Calculated properties

* tetragonal Mo4TcAs4 in I4/m, #87: r2SCAN+rVV10 ρ 8.67 g/cm^3, formation energy ΔE_cp relative to the most competing phases 34 meV/atom, cohesive energy 5.05 eV atom⁻¹, DOS(E_F) 0.43 per eV per atom
* Ca2LaGa2ZrSi2BO14 in C2: HSE06 volume per atom 12.1 A^3/atom
* BeMoO4 in P3121: r2SCAN heat of formation -2.37 eV atom⁻¹
* LaCuTe2 in R-3m: r2SCAN+rVV10 magnetic moment per atom 0.00 μ_B/atom
* trigonal Na6BiS2 (11-20) surface in P-3m1, #164: r2SCAN+rVV10 E_surf 0.38 J m-2
* LiCa6Cu22 in Fm-3m: r2SCAN magnetic moment per atom 0.00 μ_B/atom
* orthorhombic NiIrSi4 in Aea2, #41: r2SCAN (remark: +0.87 eV on another face) E_ads(H) − E_ads(CO) (r²SCAN) 0.43 eV
* orthorhombic ZnV2O4(OH)2 in Pnma, #62: r2SCAN+U B_0 104 GPa
* Cs2Ge3Te4 in P-3: r2SCAN+rVV10 heat of formation -0.44 eV atom⁻¹
* CuPt-ordered GaAlAs2: r2SCANh calculated VBM–CBM gap 1.86 eV
* MnSb2 in I4/mcm: r2SCAN volume per atom 22.4 A^3/atom
* rhombohedral dicobalt trioxide in R-3c, #167, ion: Cu, by: interstitial, directions: 1: a learned potential (on structures that it relaxed and DFT didn't) MLIP migration barrier of interstitial Cu along the lowest-energy path 3.12 eV
* triclinic Ca15Sc(BO3)(SeO3)15 in P1, #1: r2SCANh ρ 3.91 g/cm^3, formation energy ΔE_cp relative to the most competing phases 19 meV/atom
* triclinic Ta2VO3(AsO4)3 in P-1, #2: r2SCAN+D4 ρ 5.85 g/cm^3, formation energy ΔE_cp relative to the most competing phases 10 meV/atom
* orthorhombic RbCu2NbSe2S2 in Ama2, #40: HSE06 volume per atom 26.4 A^3/atom
* trigonal Ti2V4C5 in P3_112, #151: r2SCAN heat of formation -0.78 eV atom⁻¹
* orthorhombic InAlN2 in Pna2_1, #33: r2SCAN ρ 5.54 g/cm^3, formation energy ΔE_cp relative to the most competing phases 14 meV/atom, cohesive energy 4.74 eV atom⁻¹
* orthorhombic KRh2GeAs in Cmcm, #63: r2SCAN magnetic moment per atom 0.00 μ_B/atom
* Co4SiP3 in Pm: r2SCAN heat of formation -0.52 eV atom⁻¹
* triclinic Ti29N31 in P-1, #2: r2SCAN heat of formation -1.90 eV atom⁻¹
* orthorhombic TbWN3 in Iba2, #45: HSE06 (remark: 4f levels left out) calculated VBM–CBM gap 2.19 eV
* orthorhombic Sn3I4Br2 in Fdd2, #43: r2SCAN+rVV10 modulus of elasticity in shear 6 GPa, modulus of elasticity 15 GPa
* monoclinic Sc5NSe5 (101) surface in C2/m, #12: r2SCAN (remark: on (101), with the saddle 0.24 eV below the gas) r2SCAN E_act for surface dissociation of NH3 (gas-phase initial state) 0.00 eV
* monoclinic GaTi2VO8 in Pc, #7: r2SCAN+rVV10 ρ 4.81 g/cm^3, formation energy ΔE_cp relative to the most competing phases 15 meV/atom, cohesive energy 6.24 eV atom⁻¹
* orthorhombic LiSiON in Pca2_1, #29: DD-RSH-CAM calculated DD-RSH-CAM minimum direct gap minus fundamental gap 0.00 eV
* rhombohedral BaSr2Be2O3TeSe in R3, #146: HSE06 volume per atom 22.5 A^3/atom
* ErMgNi in P-62m, (10-10) surface, no spin: r2SCAN E_surf 1.26 J m-2
* tetragonal Mo2SiB2 in I-4m2, #119: r2SCAN volume per atom 10.7 A^3/atom
* orthorhombic Ba4Th3O10 in Pbca, #61: r2SCAN weighted surface energy of the Wulff shape 0.73 J m-2, percentage area of the main crystallographic form in the equilibrium habit 41 %, equilibrium crystal shape (ECS) flatness 1.3, elongation of the Wulff shape 1.02, sphericity of the equilibrium crystal shape 0.85, formation energy of a 5 nm nanoparticle -3.401 eV atom⁻¹
* rhombohedral Pd4Sn4HTe4 in R3, #146, spin polarization neglected: r2SCAN heat of formation -0.30 eV atom⁻¹
* orthorhombic CeTaC2 (103) surface in Pnma, #62: r2SCAN electron work function 3.05 eV
* orthorhombic TlBaI3 in Cmcm, #63: r2SCAN volume per atom 47.6 A^3/atom